DFT results

WC predicts that Ga substituting for Si (site 5 of 9) in GeSi9 in R3m (1 in 36) has a calculated maximum bandgap in the neighbourhood of the Fermi energy of 0.289 eV and a calculated ε(lowest unoccupied) − ε(highest occupied) of 0.000 eV.
PBE gives v_Se⁰ in Zn₄S₂SeTe in R3m, No. 160 (32-atom simulation cell, with respect to the elemental phases) an E_f of 3.31 eV.
PBEsol gives Sb_Si in Ru₃LaSi₂ in P6/mmm, No. 191 (with 8.33% antimony) an a-axis lattice constant of 5.694 Å, a c of 3.543 Å, a mean distance between the dopant and its 6 nearest neighbours of 2.608 Å and a relative change in mean atomic volume of 1.615 %.
SevenNet-0 (machine-learned potential) predicts that v_O⁰ (next to 2 Sc and 1 Zr) in ZrHfSc₄O₁₀ in Pm, No. 6 (32-atom simulation cell, with respect to the elemental phases) has an E_f of 6.60 eV.
HSE06@PBE gives HgMgS2 in P3m1 a calculated Eg of 1.75 eV.
PET-OMat-S (machine-learned potential) predicts that AlGaIn₂Se₄S₂ in P1, No. 1 has a polycrystalline transverse sound velocity of 1.908 km/s and a Debye temperature ΘD from the average sound velocity of 225.2 K.
PBEsol predicts that a (010) slab of NiCoB₂ in Amm2, No. 38 (7.2 Å slab) has a surface formation energy of 3.17 J/m2.
PBE predicts that a slab cut parallel to the (101̄0) plane of tantalum(III) nitride (TaN) (about 8 Å thick, with zirconium in place of the outermost tantalum) has an average DOS within approximately ±0.2 eV of the Fermi level of 0.395 states/eV per atom.
r2SCAN+rVV10 predicts that Sb substituting for Se in NbSeTe in P-3m1 (1 in 8) has an average DOS within approximately ±0.4 eV of the Fermi level of 0.632 states/eV per atom.
PBE gives Ga_Si in ordered Ge₀.₅Si₀.₅O₂ in I4̄, No. 82 (doped at 1 in 4, biaxially strained by +2.25% in the (001) plane) a total spin moment per cell of 1 Bohr magnetons and a maximum site-projected spin moment of 0.170 Bohr magnetons.
MACE-MPA-0 (machine-learned potential) gives Cu₄OSe in P4̄3m, No. 215 a mean atomic volume of 17.7 Å³/atom.
r2SCAN+D3(BJ) predicts that Ga₄Te₂SeS in P3m1, No. 156 has a calculated maximum bandgap in the neighbourhood of the Fermi energy of 0.543 eV and a calculated ε(lowest unoccupied) − ε(highest occupied) of 0.543 eV.
PBE+D3 predicts that a (100) slab of lanthanum copper oxyselenide (LaCuOSe) in P4/nmm, No. 129 (8.1 Å slab) has an ionisation energy of 3.59 eV.
PBEsol gives BaSeS in Cc, No. 9 an a-axis lattice constant of 9.308 Å, a b lattice parameter of 4.812 Å, a c of 9.135 Å, a ρ of 4.529 g/cc, an average nearest-neighbor distance of 2.581 Å and a β (conventional cell) of 117.1 deg.
revPBE gives a (112̄0) slab of alpha-sodium cobalt oxide (8.8 Å slab) (remark: doubtful: it includes the strain energy of another functional's geometry) a surface formation energy of 1.44 J/m2.
PBEsol gives a (112̄0) slab of AlInScN₃ in P3m1, No. 156 (7.8 Å slab) a surface formation energy of 2.28 J/m2.
PBEsol+D3 gives Al_Sb⁰ in ordered AlAs₀.₅Sb₀.₅ in R3m, No. 160 (28-atom simulation cell, with respect to the elemental phases) (remark: doubtful: it includes the strain energy of another functional's geometry) an E_f of 2.52 eV.
MACE-MPA-0 (machine-learned potential) predicts that titanium(III) oxide chloride (TiOCl) in Pmmn, No. 59 (remark: doubtful: it includes the strain energy of another functional's geometry) has a heat of formation of -2.42 eV per atom. Measurements on TiOCl (Pmmn) find a formation enthalpy of -761.5 kJ/mol (FeOCl type, 298 K).
PBEsol+D3 predicts that a free-standing 2D crystal of PbSiCS in R3m, No. 160 (2 ML) (remark: doubtful) has an EA of 3.72 eV.
SCAN gives v_Se⁰ in Sb₂SSeTe in R3m, No. 160 (35-atom supercell) a calculated ε(lowest unoccupied) − ε(highest occupied) of 0.106 eV.
PBE predicts that the (001) surface of ZnBi in Pbca (12.7 Å film) has an average nearest-neighbor distance of 2.694 Å, a film thickness (nucleus to nucleus) of 10.60 Å and a minimum interatomic distance of 2.587 Å.
PBE gives WNbS₄ in P6̄m2, No. 187 (remark: doubtful: the average over energy may be far from the value at the Fermi level itself, and can even change the other way) an average DOS within approximately ±0.4 eV of the Fermi level of 0.360 states/eV per atom.
PBEsol gives ordered Hf₀.₅Zr₀.₅N in P4/mmm, No. 123 an average DOS within approximately ±0.2 eV of the Fermi level of 0.307 states/eV per atom, a mean Fermi velocity ⟨vF⟩ of 10.13 10⁵ m/s, a modulus of rigidity (Hill average) of 165.9 GPa, a Hill Young's modulus EH of 415.7 GPa, a C11 of 493.0 GPa and a C12 of 229.7 GPa.
PET-MAD-S 1.6+D3(BJ) (machine-learned potential) gives Sb4S3Se3 in P21/m a heat of formation of -0.33 eV per atom.
LDA gives the (110) surface of chalcopyrite AgInS2 in I-42d (4.2 Å film) an ionisation energy of 6.23 eV.
PBEsol gives v_O⁰ (site 6 of 6) in ordered Hf₀.₂₅Zr₀.₇₅O₂ in Pmm2, No. 25 (24-atom simulation cell, with respect to the elemental phases) an E_f of 5.98 eV.
r2SCAN predicts that Co_Mg⁰ (next to 4 Co and 8 Ni) in Ni₃Co₃Mg₂C₂ in P4̄m2, No. 115 (40-atom simulation cell, with respect to the elemental phases) (remark: doubtful: it includes the strain energy of another functional's geometry) has an E_f of 0.30 eV.
PBE predicts that S_O in zinc monoxide (ZnO) in F4̄3m, No. 216 (site fraction 1/16) has an a-axis lattice constant of 4.676 Å, a mean distance between the dopant and its 4 nearest neighbours of 2.270 Å and a relative change in mean atomic volume of 3.102 %.
optB88-vdW predicts that ZnSe in Fm-3m has a largest normal-mode wavenumber at the simulation cell's Brillouin-zone center of 159.3 1/cm.
HSE06@PBE predicts that a (110) slab of chalcopyrite magnesium silicon nitride (9.8 Å slab) has a calculated Eg of 3.86 eV. Experimentally, bulk MgSiN2 (Pna21) has a band gap of 5.6 eV (X-ray emission and absorption).
r2SCAN+D3(BJ) predicts that a free-standing 2D crystal of brucite-type H₂ZnO₂ (4 ML) has a cleaving energy of 0.66 J/m2.
PBEsol predicts that Ru₂TaHfO₈ in C2/m, No. 12 has a magnetization M of 0.10 μB per atom.